Simulation summary

near-interface Ga dangling bond (three N neighbours) with an extra F, Si3N4 on polar-face Al0.25Ga0.75N, in Al0.25Ga0.75N, 0.6 Å from the metal-polar Al0.25Ga0.75N(0001)/Si3N4 interface (no. 1) by HSE06 hybrid DFT (remark: one site in one model; the defect moves or rebonds away from this site; the site was built around H, so may be tight; a lower structure may be missing; the passivant also bonds to other atoms; not checked against measurements) → binding energy with respect to free atomic fluorine for a Fermi level at the Al0.25Ga0.75N conduction-band edge (positive means favourable) 4.85 eV